[r2SCAN meta-GGA] MgAu6Zn5 in C2/m, neutral N interstitial, 24-atom cell: density of states within about 0.4 eV of the Fermi level = 0.236 states/eV per atom
[HSE06 hybrid DFT] hexagonal HfAuAl in No. 189: density of states within about 0.2 eV of the Fermi level = 0.239 states/eV per atom